Computed values

DFT (r2SCAN) run on cubic silver astatide(110) surface (F4̄3m, cubic), 14.1 Å slab finished: mean NN distance = 2.895 Å, distance between the top and bottom atomic planes of the slab = 11.57 Å, shortest interatomic distance d_min = 2.863 Å
MACE-MPA-0 (machine-learned potential) run on orthorhombic Rh₅Co₃Cr (Imm2, orthorhombic) finished: formation energy from the elements = 0.03 eV/atom
TPSSh run on hexagonal ZnKP (P6̄m2, hexagonal), Hg atom occupying a Zn lattice site, doped with 7.14% mercury (remark: doubtful: the k-mesh, or the interpolation on it, may be too coarse) finished: calculated largest Eg near the Fermi energy = 1.415 eV, calculated occupied-unoccupied gap = 1.415 eV
DFT (r2SCAN) run on rhombohedral Y₂LaB₆ (R3̄m, rhombohedral) finished: formation energy from the elements = -0.47 eV/atom